First-principles data

pristine anatase TiO2(101), surface Ti atom (bonded to 5 O, and to N of the adsorbate; 0.3 Å below the adsorbate-free surface's top heavy atom) beside the adsorbed product of the step Ta(NMe2)5 → Ta(NMe2)4* + NMe2*, adsorbed at a surface density of 0.86 × 10¹⁴ per cm² / r2SCAN+rVV10 (remark: the product may have lower forms) / d_min(Ti–O) 1.86 Å / distance from Ti to its farthest bonded O neighbor 2.19 Å / titanium–nitrogen bond distance to the adsorbate 1.94 Å